DFT results

1. BiMnO<sub>4</sub> (I4<sub>1</sub>/amd), ↑↑↓↓: DFT-HSE06 total magnetic moment per atom 0.00 Bohr magnetons per atom